Calculated properties

Mn3Fe3Ta2O12 (No. 1); r²SCAN; maximum local magnetic moment 4.01 Bohr magnetons; spontaneous magnetization 0.05 T; E(lowest non-FM order) − E(FM) -147.4 meV per magnetic atom
BaFe2O4 (No. 5); PBE; maximum local magnetic moment 3.17 Bohr magnetons; spontaneous magnetization 0.00 T; E(lowest non-FM order) − E(FM) -659 meV per magnetic atom; vs experiment: BaFe2O4 (Cmc21): ordered moment 4.58 μB (for Fe)
NpNi2Ge2 (No. 139); r²SCAN; maximum local magnetic moment 3.67 Bohr magnetons; spontaneous magnetization 0.00 T; absolute DOS spin polarization at EF 0.0 %; E(lowest non-FM order) − E(FM) -262 meV per magnetic atom
Li10Mn2O7 (C2); PBE; maximum local magnetic moment 3.84 Bohr magnetons; spontaneous magnetization 0.64 T